Calculated properties

The V_Si⁰ defect in MgMnSi (No. 129) (24-atom cell) was studied in LDA, where its density of states within about 0.4 eV of the Fermi energy equals 0.557 states/eV per atom, its spin polarisation near the Fermi level equals -21.19 %, its total spin moment per cell equals 16.82 μ_B and its maximum local spin moment equals 2.665 μ_B.

Within HSEsol, Ti3Sn (No. 221) is found to have a density of states within about 0.4 eV of the Fermi energy of 0.883 states/eV per atom.

La4BiAs2Se (No. 10) was studied in vdW-DF-cx, where its density of states within about 0.4 eV of the Fermi energy equals 0.327 states/eV per atom.

Within r²SCAN, a neutral Au vacancy in Mg4Pt2PdAu (R-3m) (32-atom cell) is found to have a density of states within about 0.4 eV of the Fermi energy of 0.318 states/eV per atom.